formula	system	functional	remark	result
amorphous SiO2 with 4.1 OH per nm²	reaction O-H* + MoCl5 → O-MoCl4* + HCl at a full inhibitor layer of trimethoxy(propyl)silane (bound by Si(nPr)(OMe)3 + H* → SiC5H13O2* + CH4O; 2.8 per nm²), 1.45 nm² cell	optB88-vdW//r2SCAN+rVV10	not checked against measurements; a higher saddle may lie on the way; one patch of a glass that a learned potential made; the slab has a lower form	transition-state energy relative to the separated reactants 2.37 eV; activation energy Ea referenced to the adsorbed state 3.05 eV; ΔETS, inhibited minus uninhibited surface, each at its best site 2.99 eV
bare Ru(0001) slab	reaction [C6H5N]H* + Ru(dmpd)2 → [C6H5N]Ru(dmpd)* + Hdmpd (Ru(dmpd)2 = bis(2,4-dimethylpentadienyl)ruthenium) at a full inhibitor layer of aniline (bound by aniline → C6H6N* + ½ H2; 1.9 per nm²), 1.57 nm² surface unit cell	r2SCAN+rVV10	not checked against measurements; a spectator ligand has slipped on or left its metal	transition-state energy relative to the separated reactants 1.42 eV; activation energy Ea referenced to the adsorbed state 2.53 eV; energy of the separated products relative to the separated reactants -0.43 eV